hydroxylated monoclinic HfO2(001) surface (7.6 bridging OH/nm²), surface O atom (bonded to 2 Hf, and to Hf of the adsorbate; 0.1 Å below the adsorbate-free surface's top heavy atom; O-Hf 2.05 to 2.15 Å, O-adsorbate Hf 2.03 Å; one of 2 alike) beside the adsorbed product of the step O-H* + O-Hf(NMe2)3* → (O)2Hf(NMe2)2* + HNMe2 (earlier: Hf(NMe2)4 binds at O-H and loses NMe2 as HNMe2), coverage 0.95 per nm²
functional: r2SCAN ΔSCF on r2SCAN+rVV10 geometries
remark: its lab check passed, but had no case like this; the product may have lower forms
BE(O 1s) relative to E_vac of the surface prior to adsorption (single-line experimental calibration): 535.05 eV
ΔEB(O 1s) relative to the substrate line: -0.25 eV
initial-state part of BE(O 1s) − BE(substrate O 1s): -0.33 eV
final-state component of the O 1s CLS (referenced to the substrate line): 0.08 eV

hydroxylated α-cristobalite SiO2(101) (single silanols, 4.9 OH/nm²), O atom (in GeH3O3; bonded to H and O; accepting an H bond from O, donating an H bond to O) of the adsorbed product of the step O-GeH3* + O3 → O-GeH2(OOOH)* (earlier: Ge2H6 binds at O-H and loses GeH3 as GeH4; GeH3 = germyl), coverage 0.61 per nm²
functional: HSE06 ΔSCF on r2SCAN+rVV10 geometries
remark: its lab check passed, but had no case like this; the product may have lower forms
BE(O 1s) relative to E_vac of the surface prior to adsorption (single-line experimental calibration): 539.57 eV
ΔEB(O 1s) relative to the substrate line: 1.62 eV

hydroxylated monoclinic ZrO2(-111), with 4.5 bridging OH per nm², surface O atom (bonded to Zr, and to Zr of the adsorbate; accepting an H bond from O; 0.3 Å above the adsorbate-free surface's top heavy atom) beside the adsorbed product of the step O-Zr(C5H5)(NMe2)2* + O3 → O-Zr(C5H5)(NMe2)(NMeCH2-OOOH)* (earlier: ZrCp(NMe2)3 binds at O-H and loses NMe2 as HNMe2), coverage 0.75 per nm²
functional: r2SCAN ΔSCF on r2SCAN+rVV10 geometries
remark: its lab check passed, but had no case like this; the product may have lower forms
BE(O 1s) relative to E_vac of the surface prior to adsorption (single-line experimental calibration): 534.18 eV
ΔEB(O 1s) relative to the substrate line: -0.48 eV
initial-state part of BE(O 1s) − BE(substrate O 1s): -0.37 eV
final-state component of the O 1s CLS (referenced to the substrate line): -0.11 eV